Computed values

monoclinic HfTeS [C2/m] by Boltzmann transport at a constant relaxation time (r2SCAN's bands fitted to HSE06's, with spin-orbit coupling) → peak thermoelectric power factor (PF) for electrons at 300 K with a constant relaxation time of 10 fs 13.6 μW/(cm K²), best-axis power factor S²σ at optimal electron doping at 300 K for a relaxation time of 10 fs 25.8 μW/(cm K²), power factor S²σ at optimal hole doping at 300 K for a relaxation time of 10 fs 7.0 μW/(cm K²), maximum p-type power factor along the best axis at 300 K (τ = 10 fs) 15.0 μW/(cm K²), electron m*$_{cond}$ at n = 10²⁰ cm⁻³ and 300 K 0.75 m_e, CRTA Seebeck coefficient α at an n-type carrier density of 10²⁰ cm⁻³ and 300 K -189 μV K⁻¹
hexagonal GeTe [P6$_3$mc] by Boltzmann transport at a constant relaxation time (r2SCAN's bands fitted to HSE06's, with spin-orbit coupling) → peak thermoelectric power factor (PF) for electrons at 300 K with a constant relaxation time of 10 fs 11.6 μW/(cm K²), best-axis power factor S²σ at optimal electron doping at 300 K for a relaxation time of 10 fs 13.9 μW/(cm K²), undoped Seebeck coefficient at 300 K -75 μV K⁻¹, electron m*$_{cond}$ at n = 10²⁰ cm⁻³ and 300 K 0.25 m_e, CRTA Seebeck coefficient α at an n-type carrier density of 10²⁰ cm⁻³ and 300 K -96 μV K⁻¹, transport effective mass of holes for p = 10²⁰ cm⁻³ at 300 K 0.29 m_e